an isolated slab with 6 metal-atom layers built from bulk P42/nmc Hf<sub>0.5</sub>Zr<sub>0.5</sub>O<sub>2</sub> in the (001) orientation (indexed on a 3.6 × 3.6 × 5.2 Å cell, Hf and Zr in alternate planes, at +1.5% biaxial strain, bare, held to its symmetry) was studied in one-shot HSE06 on r²SCAN+rVV10 orbitals and geometries (remark: not checked against measurements), where its energy of the corresponding bulk at the same strain with respect to unstrained monoclinic (P21/c) bulk equals 157.1 meV per cation.
an unsupported 6-cation-layer (001) slab cleaved from ferroelectric o-HfO<sub>2</sub> (Pca21) (polar direction c, strained +1.5% along both in-plane directions, no surface passivation, sides designated by the polarization of the bulk-truncated slab) was studied in r²SCAN+rVV10 (remark: not checked against measurements), where its energy of the corresponding bulk at the same strain with respect to unstrained monoclinic (P21/c) bulk equals 67.4 meV per cation.
a (111) slab in vacuum with 5 cation layers cleaved from bulk cubic ZrO<sub>2</sub> (space group P-43m) (at +1.5% biaxial strain, bare, held to its symmetry) was studied in LDA on r²SCAN+rVV10 geometries (remark: not checked against measurements), where its energy of the corresponding bulk at the same strain with respect to unstrained monoclinic (P21/c) bulk equals 95.3 meV per cation.